First-principles data

CoCu [P-6m2], ε_[11-20] = -1%, uniaxial; CHGNet 0.3.0 (machine-learned potential); strain energy Es 0.431 meV atom⁻¹; stress along the uniaxial loading direction (positive for tension) -1.252 GPa
Gd2SmFe6Ni3 [R-3m]; PBE+U; unit cell dimension a 5.053 Å; c lattice constant 25.20 Å
PdAgCu2 [P4/mmm], -1.5% (001) biaxial strain; DFT (PBEsol); cell volume per atom 13 Å3/atom
Sr2AgO4 [I4/mmm]; revTPSS (remark: doubtful); DOS within ~0.2 eV of EF 0.116 states/eV per atom